Simulation summary

DFT (r2SCAN) gives Ba2MnO4 (space group Pnma) a shear modulus μ of 25 GPa and a Young's modulus (Y) of 68 GPa.
r²SCAN+rVV10 gives Ba$_{5}$Hg$_{3}$O (space group P4/mmm) a shear modulus μ of 15 GPa and a Young's modulus (Y) of 37 GPa.